Calculated properties

| Crystal | Space group | System | Method | Remark | Result |
|---|---|---|---|---|---|
| TaBe₃ (0001) surface | R3̄m | slab: large | DFT-r2SCAN | - | E_ad of O using r²SCAN -2.48 eV |
| Co₃FeS₈ (101̄1) surface | R3̄ | - | DFT-r2SCAN | - | E_ad of O using r²SCAN 1.432 eV; OOH adsorption energy (r2SCAN) 3.35 eV; r2SCAN adsorption energy of O relative to that of OOH -1.92 eV |
| Y₅SiSe₅ (010) surface | C2/m | - | DFT-r2SCAN | - | E_ad of O using r²SCAN -1.399 eV |
| Fe₅Co₃ (110) surface | Im3̄m | - | DFT-r2SCAN | - | E_ad of O using r²SCAN -1.022 eV |
| YNiAl₃ | Pnma | - | DFT-r2SCAN | −2.90 eV on another face | E_ad of O using r²SCAN -2.55 eV |
| Fe₅Ge (112̄0) surface | P3̄m1 | slab: large | DFT-r2SCAN | - | E_ad of O using r²SCAN -1.244 eV |
| LaRh₂B₂ (111) surface | Fddd | - | DFT-r2SCAN | - | E_ad of O using r²SCAN -2.24 eV; E_ad of C using r²SCAN 1.91 eV; r²SCAN adsorption energy difference ΔE_C* − ΔE_O* 4.143 eV |
| SmAuCd (112̄1) surface | P6̄2m | - | DFT-r2SCAN | - | E_ad of O using r²SCAN -2.42 eV; OOH adsorption energy (r2SCAN) 2.14 eV; r2SCAN adsorption energy of O relative to that of OOH -4.56 eV |
| HfGaGe (131) surface | Cmcm | slab: large | DFT-r2SCAN | - | E_ad of O using r²SCAN -1.70 eV |
| L21 Co₂FeSi (110) surface | - | slab: large | DFT-r2SCAN | - | E_ad of O using r²SCAN -0.55 eV |
| eta6-Cu₅Sn₄ (100) surface | C2 | slab: large | DFT-r2SCAN | - | E_ad of O using r²SCAN 0.307 eV |
| η-carbide Mo₄Co₂C (111) surface | - | - | DFT-r2SCAN | - | E_ad of O using r²SCAN -1.51 eV; E_ad of C using r²SCAN 2.03 eV; r²SCAN adsorption energy difference ΔE_C* − ΔE_O* 3.54 eV |